| formula | space group | system | method | W Bader charge averaged over 3 atoms located 2.9 Å from the center of the defect [e] | Se Bader charge averaged over 9 atoms located 3.3 Å from the center of the defect [e] | QTAIM charge of a single Se atom 3.8 Å away from the defect centre [e] | QTAIM charge of a single W atom 4.4 Å away from the defect centre [e] | Se Bader charge averaged over 5 atoms located 5.0 Å from the center of the defect [e] |
|---|---|---|---|---|---|---|---|---|
| 2H-tungsten diselenide | #194 | pair made of P incorporated on the Se sublattice and the H interstitial (P$_{Se}$–H$_{i}$), 2H structure, lattice parameters fixed at measured values, net charge 0 | r²SCAN | 1.06 | -0.54 | -0.53 | 1.08 | -0.55 |